First-principles data

Calculations on Be4FeTi in F-43m with r²SCAN yield an incompressibility of 138 GPa. With r²SCAN, we obtain for CrAu2LuS4 in C2/c a ρ_calc of 7.04 g/cm³ and an E_coh per atom of 4.37 eV/atom. With r²SCAN, we obtain for MgNi3C in Pm-3m a ρ_calc of 6.51 g/cm³, an E_coh per atom of 4.77 eV/atom and a N(E_F) of 0.962 per eV per atom. Calculations on CrIn2O5 in Pnma with r²SCAN+U yield a maximum local moment m_max of 1.71 μB, a volume magnetization μ_0M of 0.25 T and a magnetic energy difference ΔE = E_other − E_FM (lowest-energy other order) of 1 meV per magnetic atom. With r²SCAN, we obtain for Mo2InN3 in P-6m2 a magnetic moment of 0.00 μB/atom. With r²SCAN, we obtain for GaZnIrSc in Pmn21 a cell volume per atom of 15.2 Å³/atom. Calculations on InSi in F-43m with r²SCAN yield a ρ_calc of 4.30 g/cm³, a ΔE vs. competing phases of 456 meV per atom, an E_coh per atom of 3.08 eV/atom and a N(E_F) of 0.66 per eV per atom. Calculations on Mo4Nb3Li3B20 in Immm with r²SCAN yield a cell volume per atom of 8.7 Å³/atom. Calculations on Sn2Sr in P-3m1 (start: HSE06) with G₀W₀@HSE06 with spin-orbit coupling yield an energy margin of the topological classification (G0W0) of 0.80 eV, an E_inv (G0W0, negative for inverted bands) of -1.05 eV and a lasting inversion energy from one-shot GW of -0.80 eV. Calculations on the (0001) surface of Ge2As2Te5 in P-3m1 with r²SCAN+D4 yield a surface energy of 0.13 J/m². With r²SCAN, we obtain for Zn2PtPd in P4/mmm (remark: the crystal is unstable) an energy to release solid Zn of 0.99 eV per Zn atom. Calculations on NiCdMg3Ca2S7 in R3m with HSE yield a calculated energy gap of 2.52 eV. With r²SCAN, we obtain for Ti4NiMgN6 (10-2) in P21/m a workfunction of 3.57 eV. With r²SCAN, we obtain for BaCo2SnN2 in P1 a ρ_calc of 6.06 g/cm³, a ΔE vs. competing phases of 189 meV per atom, an E_coh per atom of 4.21 eV/atom and a N(E_F) of 0.49 per eV per atom. With r²SCAN, we obtain for Zr2GaScLiN5 in P3m1 a cell volume per atom of 11.8 Å³/atom. Calculations on GaCuSrN2 in P3m1 with r²SCAN yield a cell volume per atom of 13.3 Å³/atom. With r²SCAN+DMFT at 600 K with a fixed double counting, paramagnetic, we obtain for RuMn2P in P4/mmm (double counting: fixed, kelvin: 600) a charge gap of the paramagnetic DMFT solution of 0.0 eV and a largest equal-time local moment along one axis in DMFT of 3.07 μB. With HSE, we obtain for Ba2YBiO6 in R-3 a calculated energy gap of 3.89 eV. With r²SCAN+rVV10, we obtain for MgSc2TaS6 in P-31m (remark: the magnetic order is undecided) a maximum local moment m_max of 0.44 μB, a volume magnetization μ_0M of 0.05 T, an absolute DOS spin polarization at E_F of 82 % and a magnetic energy difference ΔE = E_other − E_FM (lowest-energy other order) of 2 meV per magnetic atom. Calculations on GaInSe in P21/m with r²SCAN+rVV10 yield an enthalpy of formation of -0.43 eV/atom. Calculations on CdCo2S3 in Cc with HSE yield a calculated energy gap of 2.79 eV. Calculations on scandium(III) sulfide in Fddd with HSE yield a calculated E_g^dir of 1.95 eV. In experiments on it, the band gap is 2.8 eV. Calculations on α-iron(III) oxide in R-3c with r²SCAN+U+rVV10 yield a ρ_calc of 5.27 g/cm³ and a ΔE vs. competing phases of -119 meV per atom. Experimentally, it has a density of 5.2 g/cm³ (hematite, 298 K). Calculations on HfSnF8 in Cmmm with HSE yield a calculated energy gap of 6.61 eV. With r²SCAN, we obtain for tetragonal tungsten bronze Nb5Sr3O15 a ρ_calc of 5.24 g/cm³, a ΔE vs. competing phases of 31 meV per atom, an E_coh per atom of 6.58 eV/atom and a N(E_F) of 0.11 per eV per atom. Calculations on SnBa2GeO6 in P63/mmc with r²SCAN yield a magnetic moment of 0.00 μB/atom. With r²SCAN, we obtain for CoFe3Ta2 in R-3m an enthalpy of formation of -0.08 eV/atom. With r²SCAN+rVV10, we obtain for ScMgRbF6 in Imma (spin-unpolarized) a calculated energy gap of 6.77 eV. Calculations on NbAlN2 in P63/mmc with HSE yield a calculated E_g^dir of 1.99 eV. Calculations on LiCuFeAlO4 in P3m1 with r²SCAN+U yield a cell volume per atom of 9.6 Å³/atom. Calculations on Si2Sb2Te in Cmc21 with r²SCAN+rVV10 yield a magnetic moment of 0.00 μB/atom. Calculations on AlInZn3N4 in P3m1 with r²SCAN yield an enthalpy of formation of -0.32 eV/atom.